With HSE, we obtain for the Pt_i defect in ZB InP (in the lowest-energy configuration along its migration path) (remark: the same calculation in r2SCAN missed its lab check) a lowest eigenvalue of the elastic dipole tensor in charge state 0 (positive for lattice expansion) of 4.9 eV, a second-largest principal component of the elastic dipole tensor for charge state 0 (positive if the defect expands the lattice) of 5.7 eV and a P1 in the 0 charge state (elastic dipole principal values ordered P1 ≥ P2 ≥ P3, positive for dilatation of the crystal) of 7.2 eV.